With r²SCAN, we obtain for the cobalt aluminum germanide Co6AlGe [P4/mmm] a real part ε1 of the complex permittivity for 633 nm light of -4.3 and an ε″(633 nm) of 16.

Calculations on Mg5Ag2 [C2/c] with r²SCAN yield a real part ε1 of the complex permittivity for 633 nm light of -28 and an ε″(633 nm) of 19.